Formula  Symmetry  System  Functional  Result  experimental value
K$_2$SnSb$_2$  Ibam, orthorhombic  -  r²SCAN+rVV10  formation energy from the elements -0.44 eV per atom  -
Au$_3$TaTe$_4$  P$\bar{4}$3m, cubic  temperature: 900, carriers: electrons, doping: 19  AMSET, without screening, in r²SCAN with spin-orbit coupling  electron mobility at 900 K (AMSET) 3 cm² V⁻¹ s⁻¹; AMSET-predicted Seebeck coefficient α at 900 K for 10¹⁹ cm⁻³ electron doping -617 μV K⁻¹; AMSET power factor at 900 K and optimal electron doping 15.5 μW/(cm K²)  -
ordered HgSe$_{0.75}$S$_{0.25}$  Pmn2$_1$, orthorhombic  -  r²SCAN+rVV10  volumetric mass density 7.91 g/cm³; decomposition energy (negative if stable) 34 meV atom⁻¹; atomisation energy per atom 1.99 eV per atom; N(E$_F$) 0.01 per eV per atom  -
YBiCl$_6$  R3, rhombohedral  -  DFT (PBEsol)  shear modulus G 2 GPa; elastic modulus 6 GPa  -
claudetite (As2O3)  P21/c  -  r²SCAN+D4  ε$_s$ 7.1  As2O3 (senarmontite type, Fd-3m): static permittivity 3.3
Pb$_3$Bi$_3$InTe$_8$  R$\bar{3}$m, rhombohedral  -  r²SCAN+rVV10  shear modulus G 14 GPa; elastic modulus 38 GPa  -
Sc$_4$CN$_3$  Pm$\bar{3}$m, cubic  -  DFT (r2SCAN)  volumetric mass density 4.14 g/cm³; decomposition energy (negative if stable) 114 meV atom⁻¹; atomisation energy per atom 6.43 eV per atom; N(E$_F$) 0.23 per eV per atom  -
Ti5Ge3  I4/mcm  -  DFT (r2SCAN)  volumetric mass density 5.98 g/cm³; decomposition energy (negative if stable) 31 meV atom⁻¹; atomisation energy per atom 5.10 eV per atom; N(E$_F$) 0.53 per eV per atom  -
CdAl2SiN4  Cmc21  -  Boltzmann equation in r²SCAN+rVV10  r2SCAN BTE coherent share of κ$_{lat}$ at 300 K 0.46 %; κ$_L$,max/κ$_L$,min at 300 K (r2SCAN, BTE) 1.31; minimum over directions of the lattice thermal conductivity κ$_l$ at 300 K from r2SCAN Boltzmann transport 49.25 W/(m·K); ⟨Γ/ω⟩ (phonon BTE, r2SCAN, 300 K) 0.36 %; average κ$_{lat}$ (r2SCAN+vdW, 300 K) 55.0 W/(m·K)  -
TlBiW$_2$O$_8$  I$\bar{4}$, tetragonal  -  r²SCAN+rVV10  volumetric mass density 8.62 g/cm³; atomisation energy per atom 5.66 eV per atom  -
Be$_2$Si$_8$C$_9$  P$\bar{4}$m2, tetragonal  -  hybrid DFT (HSE06)  theoretical direct band gap 1.17 eV  -
Mn$_6$TeO$_{12}$  R$\bar{3}$, rhombohedral  temperature: 300  Boltzmann equation in the hybrid HSE06  mean relative phonon linewidth at 300 K (BTE, HSE06) 2.57 %; off-diagonal fraction κ$_{OD}$/κ$_L$ at 300 K from phonon Boltzmann transport at the HSE06 level 14.99 %  -
Cu$_4$Mg$_3$MoO$_8$  R$\bar{3}$m, rhombohedral  -  r²SCAN+U  formation energy from the elements -1.81 eV per atom  -
AgGeSbSe$_3$  Cc, monoclinic  -  r²SCAN with the gap of HSE06, with independent particles  maximum principal index of refraction at λ = 1550 nm 3.89  -
SiTe2O8  P21  -  r²SCAN+rVV10  magnetic moment per atom 0.00 μ_B/atom  -
Li$_2$MoO$_4$  Fd$\bar{3}$m, cubic  -  DFT (PBEsol)  bulk modulus 70 GPa  -
LiZrCoSi  F$\bar{4}$3m, cubic  temperature: 300  Boltzmann equation in PET-MAD, on a structure that the potential relaxed and DFT didn't  isotropic average of the lattice thermal conductivity κ$_l$ at 300 K from MLP-based BTE calculations 2.81 W/(m·K); κ$_{ph}$ at 300 K along the most thermally conductive direction, from the BTE using a machine learning potential (MLP) 2.81 W/(m·K); κ$_L$ along the lowest-κ direction at 300 K (MLIP, BTE) 2.81 W/(m·K); max-to-min anisotropy ratio of the phonon thermal conductivity at 300 K from BTE calculations with a machine-learned force field 1.00; directionally averaged lattice thermal conductivity κ$_L$ of the isotopically pure crystal at 300 K from the phonon BTE with an ML potential 2.84 W/(m·K); avg. phonon linewidth/frequency (300 K, BTE, ML potential) 2.94 %  -
ThZr$_6$Ni$_7$In$_3$PbBi$_3$  R3, rhombohedral  temperature: 900, bands: hse06, carriers: electrons, doping: 19  AMSET without the carriers' screening of phonons (r²SCAN's bands fitted to HSE06's, with spin-orbit coupling)  electron mobility at 900 K (AMSET) 69 cm² V⁻¹ s⁻¹; electron drift mobility along the second-best axis at T = 900 K from AMSET 69 cm² V⁻¹ s⁻¹; POP share of the total electron scattering rate at 900 K (pure crystal) 98 %; inverse electron lifetime due to polar phonons in the impurity-free crystal at 900 K 43.0 per ps; μ$_e$ (n = 10¹⁹ cm⁻³, 900 K, AMSET) 64 cm² V⁻¹ s⁻¹; electrical conductivity at an electron concentration of 10¹⁹ cm⁻³ and 900 K (AMSET) 246 S/cm  -
Rb2Na2Sn2Sb2BrCl  P-3m1  (11-20) surface  r²SCAN+rVV10  specific surface energy 0.47 J/m2  -
Li$_2$Ca$_3$Mg$_4$C$_6$P$_5$  R3m, rhombohedral  -  DFT (r2SCAN)  magnetic moment per atom 0.00 μ_B/atom  -
Ta3Nb  Pm-3n  -  DFT (r2SCAN)  volumetric mass density 14.25 g/cm³; decomposition energy (negative if stable) 79 meV atom⁻¹; atomisation energy per atom 7.50 eV per atom; N(E$_F$) 0.83 per eV per atom  -
CuGaSeS  I2$_1$2$_1$2$_1$, orthorhombic  -  DFT (r2SCAN)  magnetic moment per atom 0.00 μ_B/atom  -
Sc$_3$C$_4$  P4/mnc, tetragonal  -  DFT (r2SCAN)  formation energy from the elements -0.55 eV per atom  -
(0001) BaBi$_2$O$_6$ surface  P$\bar{3}$1m, trigonal  -  r²SCAN+rVV10  specific surface energy 0.80 J/m2  -